When substitutional W on the Al site at the Σ7(321)[-111] symmetric tilt grain boundary in CsCl-type RuAl (GB solute coverage = 3.0 atoms nm⁻²) is calculated with r2SCAN + Landauer transport (remark: this method missed its lab check on pure metals' clean boundaries; the solute hardly binds there; the solute's site lies off the boundary plane; may not be converged), the specific resistance added to the clean boundary's is 0.78 fΩ m², the specific resistance is 1.90 fΩ m², the mean electron reflection probability is 72.2 % and the Landauer conductance per area is 0.3798 ×10¹⁵ S/m².
When Cl at the Σ5 (310)[001] symmetric tilt grain boundary in bcc W (substituting for W, 1.26 solute atoms per nm²) is calculated with LAK + Landauer transport (remark: the same calculation in r2SCAN missed its lab check on pure metals' clean boundaries; may not be converged), the specific resistance added to the clean boundary's is 0.4 fΩ m², the specific resistance is 1.69 fΩ m², the mean electron reflection probability is 56.3 % and the Landauer conductance per area is 0.3341 ×10¹⁵ S/m².
When W at the fcc Cu Σ27 (115) symmetric tilt boundary about [1-10] (Cu-site substitution, solute areal density 1.0 nm⁻²) is calculated with r2SCAN + Landauer transport (remark: this method missed its lab check on pure metals' clean boundaries; may depend on the cell's size; may not be converged; the boundary changed form in its last relaxation), the specific resistance added to the clean boundary's is 0.298 fΩ m², the specific resistance is 0.419 fΩ m², the mean electron reflection probability is 32.1 % and the Landauer conductance per area is 0.7659 ×10¹⁵ S/m².
When Sn at the symmetric Σ9 (114)[1-10] tilt GB in Ir (fcc) (Ir-site substitution, solute areal density 3.19 nm⁻²) is calculated with LAK + Landauer transport (remark: the same calculation in r2SCAN missed its lab check on pure metals' clean boundaries; a lower structure may exist; may not be converged), the specific resistance added to the clean boundary's is 0.069 fΩ m², the specific resistance is 0.639 fΩ m², the mean electron reflection probability is 56.4 % and the Landauer conductance per area is 0.8818 ×10¹⁵ S/m².
When Co at the symmetric Σ9 (221)[1-10] tilt GB in Rh (fcc) (Rh-site substitution, solute areal density 2.31 nm⁻²) is calculated with LDA + Landauer transport (remark: the same calculation in r2SCAN missed its lab check on pure metals' clean boundaries; the functionals differ widely on the added resistance; what a magnetic solute adds depends strongly on the functional; may not be converged), the specific resistance added to the clean boundary's is 0.002 fΩ m², the specific resistance is 0.408 fΩ m², the mean electron reflection probability is 47.8 % and the Landauer conductance per area is 1.172 ×10¹⁵ S/m².
When Ti segregated to the Σ11 (332)[1-10] symmetric tilt GB in face-centred cubic Al (Al-site substitution, solute areal density 2.67 nm⁻²) is calculated with r2SCAN + Landauer transport (remark: this method missed its lab check on pure metals' clean boundaries; may not be converged), the specific resistance added to the clean boundary's is 0.238 fΩ m², the specific resistance is 0.605 fΩ m², the mean electron reflection probability is 45.7 % and the Landauer conductance per area is 0.7556 ×10¹⁵ S/m².
We ran r2SCAN + Landauer transport on Co substituting for Si at the (131) twin boundary in C54 TiSi2 (2.74 solute atoms per nm², with a the shortest axis and c the longest) (remark: this method missed its lab check on pure metals' clean boundaries; may not be converged) and found that its specific resistance added to the clean boundary's is 0.1 fΩ m², its specific resistance is 2.04 fΩ m², its mean electron reflection probability is 56.0 % and its Landauer conductance per area is 0.2747 ×10¹⁵ S/m².
When substitutional Cu (Ni site) at the (011) twin boundary of NiSi in the MnP structure (GB solute coverage = 1.51 atoms nm⁻²) is calculated with PBEsol + Landauer transport (remark: the same calculation in r2SCAN missed its lab check on pure metals' clean boundaries; may not be converged), the specific resistance added to the clean boundary's is -0.1 fΩ m², the specific resistance is 1.68 fΩ m², the mean electron reflection probability is 49.0 % and the Landauer conductance per area is 0.2909 ×10¹⁵ S/m².
We ran r2SCAN + Landauer transport on W substituting for Si at the Σ5 (310)[001] symmetric tilt grain boundary of fluorite CoSi<sub>2</sub> (GB solute coverage = 1.12 atoms nm⁻²) (remark: this method missed its lab check on pure metals' clean boundaries; a lower structure may exist; may not be converged) and found that its specific resistance added to the clean boundary's is 0.090 fΩ m², its specific resistance is 2.44 fΩ m², its mean electron reflection probability is 66.0 % and its Landauer conductance per area is 0.2702 ×10¹⁵ S/m².
When Ru at the grain boundary of a Σ3 (110) twist bicrystal of bcc Mo (Mo-site substitution, solute areal density 2.37 nm⁻²) is calculated with LAK + Landauer transport (remark: the same calculation in r2SCAN missed its lab check on pure metals' clean boundaries; may not be converged), the specific resistance added to the clean boundary's is 0.006 fΩ m², the specific resistance is 0.798 fΩ m², the mean electron reflection probability is 47.0 % and the Landauer conductance per area is 0.5891 ×10¹⁵ S/m².
We ran PBEsol + Landauer transport on Si substituting for Al at the Σ5 (310)[001] symmetric tilt grain boundary in θ-CuAl2 (GB solute coverage = 2.2 atoms nm⁻²) (remark: the same calculation in r2SCAN missed its lab check on pure metals' clean boundaries; may include another fault beside the boundary; may not be converged) and found that its specific resistance added to the clean boundary's is 0.064 fΩ m², its specific resistance is 0.511 fΩ m², its mean electron reflection probability is 32.8 % and its Landauer conductance per area is 0.6424 ×10¹⁵ S/m².
We ran r2SCAN + Landauer transport on Ag at the (21-31) twin boundary in hcp Ru (substituting for Ru, 3.21 solute atoms per nm²) (remark: this method missed its lab check on pure metals' clean boundaries; may not be converged) and found that its specific resistance added to the clean boundary's is 0.078 fΩ m², its specific resistance is 0.845 fΩ m², its mean electron reflection probability is 56.1 % and its Landauer conductance per area is 0.6643 ×10¹⁵ S/m².
When Cu_Sc substitutional defect at the Σ3 (112)/[1-10] symmetric tilt GB in L1₂ Al<sub>3</sub>Sc (GB solute coverage = 0.61 atoms nm⁻²) is calculated with LAK + Landauer transport (remark: the same calculation in r2SCAN missed its lab check on pure metals' clean boundaries; may not be converged), the specific resistance added to the clean boundary's is 0.030 fΩ m², the specific resistance is 1.81 fΩ m², the mean electron reflection probability is 50.4 % and the Landauer conductance per area is 0.2786 ×10¹⁵ S/m².